Calculated properties

With r²SCAN, we obtain for the C_Si–Sb_Si pair in diamond cubic silicon (defect charge of -1) (remark: such values missed their lab check; one k-point can split like atoms by about 0.3 eV; the frozen core may make Si's shifts 10 to 20% too large) an initial-state Si 2p binding-energy shift from the perfect crystal (one atom 2.4 Å from the defect's centre) of 0.03 eV, an initial-state Si 2p binding-energy shift from the perfect crystal (mean over 2 atoms 2.5 Å from the defect's centre) of 0.00 eV, an initial-state Si 2p binding-energy shift from the perfect crystal (one atom 3.4 Å from the defect's centre) of -0.13 eV, an initial-state Si 2p binding-energy shift from the perfect crystal (mean over 2 atoms 3.5 Å from the defect's centre) of -0.19 eV, an initial-state Si 2p binding-energy shift from the perfect crystal (one atom 3.7 Å from the defect's centre) of -0.17 eV and an initial-state Si 2p binding-energy shift from the perfect crystal (mean over 4 atoms 3.8 Å from the defect's centre) of -0.18 eV.

Calculations on the C_O–Cu_i pair in alpha-quartz silicon dioxide in No. 154 (defect charge of -1) with r²SCAN (remark: such values missed their lab check) yield an initial-state Si 2p binding-energy shift from the perfect crystal (one atom 3.4 Å from the defect's centre) of -1.61 eV, an initial-state Si 2p binding-energy shift from the perfect crystal (one atom 3.6 Å from the defect's centre) of -1.62 eV, an initial-state O 1s binding-energy shift from the perfect crystal (one atom 3.8 Å from the defect's centre) of -1.07 eV, an initial-state O 1s binding-energy shift from the perfect crystal (mean over 2 atoms 4.2 Å from the defect's centre) of -1.08 eV, an initial-state Si 2p binding-energy shift from the perfect crystal (one atom 4.3 Å from the defect's centre) of -1.68 eV and an initial-state O 1s binding-energy shift from the perfect crystal (one atom 4.6 Å from the defect's centre) of -0.40 eV.

Calculations on the O_N–Si_N pair in β-silicon nitride in No. 176 (defect charge -2, N site with CN = 3, host d(N–Si) = 1.73–1.74 Å) with r²SCAN (remark: such values missed their lab check; the frozen core may make Si's shifts 10 to 20% too large) yield an initial-state Si 2p binding-energy shift from the perfect crystal (one atom 3.3 Å from the defect's centre) of -0.68 eV and an initial-state Si 2p binding-energy shift from the perfect crystal (one atom 3.5 Å from the defect's centre) of -1.09 eV.

With r²SCAN, we obtain for Si on C's site next to interstitial O in 4H-SiC in P63mc (4H polytype, charge +2, on the C site with 4 Si at 1.88 to 1.90 Å) (remark: such values missed their lab check; the frozen core may make Si's shifts 10 to 20% too large) an initial-state Si 2p binding-energy shift from the perfect crystal (one atom 3.3 Å from the defect's centre, the higher in value of 2 sorts there) of 1.08 eV, an initial-state Si 2p binding-energy shift from the perfect crystal (one atom 3.6 Å from the defect's centre) of 0.69 eV, an initial-state Si 2p binding-energy shift from the perfect crystal (one atom 3.7 Å from the defect's centre) of 0.78 eV and an initial-state Si 2p binding-energy shift from the perfect crystal (one atom 4.3 Å from the defect's centre) of 1.52 eV.

Calculations on the B_Ge–Va_Si pair in zincblende GeSi (ordered alloy, q = +1) with r²SCAN (remark: such values missed their lab check; one k-point can split like atoms by about 0.3 eV; the frozen core may make Si's shifts 10 to 20% too large) yield an initial-state Si 2p binding-energy shift from the perfect crystal (mean over 3 atoms 2.6 Å from the defect's centre) of 0.07 eV and an initial-state Si 2p binding-energy shift from the perfect crystal (mean over 6 atoms 4.1 Å from the defect's centre) of 0.24 eV.

With r²SCAN, we obtain for H_i in hafnium orthosilicate in No. 141 (defect charge of -1) (remark: such values missed their lab check; the frozen core may make Si's shifts 10 to 20% too large) an initial-state Si 2p binding-energy shift from the perfect crystal (mean over 2 atoms 1.6 Å from the defect's centre) of -0.39 eV.

Calculations on the Al_Si–Va_O pair in sinoite (disilicon dinitride oxide) (defect charge of -1) with r²SCAN (remark: such values missed their lab check; the frozen core may make Si's shifts 10 to 20% too large) yield an initial-state Si 2p binding-energy shift from the perfect crystal (one atom 2.0 Å from the defect's centre) of -1.16 eV, an initial-state Si 2p binding-energy shift from the perfect crystal (one atom 3.1 Å from the defect's centre) of -0.89 eV, an initial-state Si 2p binding-energy shift from the perfect crystal (one atom 3.3 Å from the defect's centre, the lower in value of 2 sorts there) of -0.91 eV, an initial-state Si 2p binding-energy shift from the perfect crystal (one atom 3.3 Å from the defect's centre, the higher in value of 2 sorts there) of -0.83 eV, an initial-state Si 2p binding-energy shift from the perfect crystal (one atom 3.4 Å from the defect's centre) of -0.83 eV and an initial-state Si 2p binding-energy shift from the perfect crystal (one atom 3.5 Å from the defect's centre) of -0.83 eV.